DFT results

Formula; System; Theory; Result
rearranged form of bare β-Ga2O3(010); recoil ejection of O from the surface, kick along the outward normal to the O atom, which has 3 O-Ga bonds to the surface and lies 1.53 Å below the highest atom, 1.37 nm² cell at 0 K, one trajectory after a recoil of 8.658 eV; r²SCAN molecular dynamics; "atomic-sphere magnetic moment of the O at t = 5.49 fs 0.00 μ_B; atomic-sphere magnetic moment of the O at t = 12.27 fs 0.00 μ_B; atomic-sphere magnetic moment of the O at t = 21.73 fs 0.59 μ_B; atomic-sphere magnetic moment of the O at t = 36.92 fs 0.78 μ_B; atomic-sphere magnetic moment of the O at t = 56.79 fs 1.27 μ_B; atomic-sphere magnetic moment of the O at t = 77.79 fs 1.37 μ_B"
bare (110) surface of rutile TiO2; recoil ejection of O from the surface, kick along the outward normal to the O atom, which has 3 O-Ti bonds to the surface and lies 1.11 Å below the highest atom, 1.15 nm² cell at 0 K, one trajectory after a recoil of 11.02 eV; r²SCAN molecular dynamics; "atomic-sphere magnetic moment of the O at t = 4.73 fs 0.00 μ_B; atomic-sphere magnetic moment of the O at t = 9.81 fs 0.00 μ_B; atomic-sphere magnetic moment of the O at t = 14.77 fs 0.00 μ_B; atomic-sphere magnetic moment of the O at t = 22.36 fs 0.79 μ_B; atomic-sphere magnetic moment of the O at t = 31.95 fs 1.04 μ_B; atomic-sphere magnetic moment of the O at t = 43.61 fs 1.26 μ_B"